First-principles data

Al<sub>3</sub>Cu<sub>2</sub> (P-3m1), Al vacancy (V<sub>Al</sub>) by r²SCAN + transition-state theory with r²SCAN vibrations (remark: this method missed its lab check on diffusion in compounds; its lowest form is Cu vacancy plus Cu on Al's site) → log10 of the defect diffusivity in the basal plane in cm²/s at 300 °C -10.2
AlSc (Pm-3m), Sc vacancy (V<sub>Sc</sub>) by PBEsol + transition-state theory with r²SCAN vibrations (remark: the same calculation in r2SCAN missed its lab check on diffusion in compounds) → log10 of the defect diffusion coefficient in cm²/s at 300 °C -14.8
Al3Sc (Pm-3m), Sc vacancy by PBEsol + transition-state theory with r²SCAN vibrations (remark: the same calculation in r2SCAN missed its lab check on diffusion in compounds; a lower path may exist) → log10 of the defect diffusion coefficient in cm²/s at 300 °C -29.7
diplatinum silicide (I4/mmm), Si self-interstitial (Si<sub>i</sub>) by r²SCAN + transition-state theory with r²SCAN vibrations (remark: this method missed its lab check on diffusion in compounds; a lower path may exist) → log10 D<sub>d</sub> ∥ c (defect diffusivity in cm²/s, T = 300 °C) -13.9
Sc adatom on Al/Sc-terminated C15 Al2Sc(110), unreconstructed surface, lowest-energy termination by r²SCAN + transition-state theory with an assumed prefactor (remark: this method missed its lab check on pure metals' adatoms; its lowest form is Sc on Al's site plus Al adatom; no saddle was resolved above the path's highest minimum; the saddle point is unconfirmed; uses lower magnetic states in which it wasn't relaxed; this ideal face wouldn't be stable in equilibrium) → log10 of the [-110]-direction defect diffusion coefficient in cm²/s at 300 °C -17.5, log10(δD_s / cm³ s⁻¹) at 100 °C along [-110], stoichiometric crystal -41.3, log10(δD_s / cm³ s⁻¹) at 300 °C along [-110], stoichiometric crystal -30.0, log10(δD_s / cm³ s⁻¹) at 400 °C along [-110], stoichiometric crystal -26.9
surface vacancy on fcc Cu(210), unreconstructed by PBEsol + transition-state theory with r²SCAN vibrations (remark: the same calculation in r2SCAN missed its lab check on pure metals' adatoms; this ideal face wouldn't be stable in equilibrium) → log10 of the [001]-direction defect diffusion coefficient in cm²/s at 300 °C -7.3
palladium silicide (P-62m), Pd self-interstitial (Pd<sub>i</sub>) by PBEsol + transition-state theory with r²SCAN vibrations (remark: the same calculation in r2SCAN missed its lab check on diffusion in compounds; the vibrations may not be converged with the k-points; the crystal distorts easily, so it may depend on the cell; may be far off, as the crystal is nearly unstable) → log10 of the defect diffusivity in the basal plane in cm²/s at 300 °C -4.9
yttrium monosilicide (Cmcm), Y vacancy (V<sub>Y</sub>) by RPBE + transition-state theory with r²SCAN vibrations (remark: the same calculation in r2SCAN missed its lab check on diffusion in compounds; a lower path may exist) → log10 D<sub>d</sub> ∥ b (defect diffusivity in cm²/s, T = 300 °C) -22.1
TiAl<sub>2</sub> (Cmmm), V_Al-V_Ti divacancy, a < b setting by r²SCAN + transition-state theory with r²SCAN vibrations (remark: this method missed its lab check on diffusion in compounds; a lower path may exist; uses lower magnetic states in which it wasn't relaxed) → log10 D<sub>d</sub> ∥ b (defect diffusivity in cm²/s, T = 300 °C) -15.7
Y vacancy on Al-terminated D019 Al3Y(10-11), unreconstructed surface, lowest-energy termination by r²SCAN + transition-state theory with r²SCAN vibrations (remark: this method missed its lab check on pure metals' adatoms; its lowest form is Al vacancy plus Al on Y's site; a lower path may exist; may not be converged with the cell's size; this ideal face wouldn't be stable in equilibrium; an unusually large prefactor, for which the harmonic approximation is untested) → log10 of the [010]-direction defect diffusion coefficient in cm²/s at 300 °C -25.4, log10(δD_s / cm³ s⁻¹) at 100 °C along [010], stoichiometric crystal -52.3, log10(δD_s / cm³ s⁻¹) at 300 °C along [010], stoichiometric crystal -36.3, log10(δD_s / cm³ s⁻¹) at 400 °C along [010], stoichiometric crystal -31.9
vanadium trialuminide (I4/mmm), Al–V vacancy pair, D0_22 structure by RPBE + transition-state theory with r²SCAN vibrations (remark: the same calculation in r2SCAN missed its lab check on diffusion in compounds; a lower path may exist; uses lower magnetic states in which it wasn't relaxed) → log10 of the defect diffusivity in the basal plane in cm²/s at 300 °C -17.9
HfSi2 (Cmcm), Hf-Si divacancy by PBEsol + transition-state theory with r²SCAN vibrations (remark: the same calculation in r2SCAN missed its lab check on diffusion in compounds; a lower path may exist) → log10 D<sub>d</sub> ∥ c (defect diffusivity in cm²/s, T = 300 °C) -20.3